compound & symmetry & system & functional & result \\
\hline
In$_{4}$Al$_{2}$P$_{3}$As$_{3}$ & #156 & - & r²SCAN & electron effective mass 0.09 electron masses \\
NbSnS$_{3}$Se & #156 & - & HSE & computed band gap 0.00 eV \\
In$_{4}$GaAsSb$_{4}$ & #44 & -0.8% (001) biaxial strain & r²SCAN & lattice constant a 4.488 Å; lattice constant b 4.489 Å; lattice constant c 32.09 Å; density 5.604 g/cm³; mean distance to the nearest neighbour 2.734 Å; shortest distance from As to its first shell of neighbours 2.683 Å \\
Mg2NiO3 & P-3m1 & - & GGA-PBEsol & formation energy -2.09 eV per atom \\